First-principles data

* ordered Sc₀.₇₅In₀.₂₅N in Cmmm: GGA-PBE (remark: doubtful: it includes the strain energy of another functional's geometry) energy relative to the C2/m order with 46% unlike pairs -7.153 meV/atom
* Hf4CN3 in C2/m, C2/m order with 38% unlike pairs: SCAN (remark: doubtful: it includes the strain energy of another functional's geometry) energy relative to the C2/m order with 46% unlike pairs 8.048 meV/atom
* C₄Ta₃W in P2/m: MACE-MPA-0 (machine-learned potential) energy relative to the C2/m order with 46% unlike pairs 13.02 meV/atom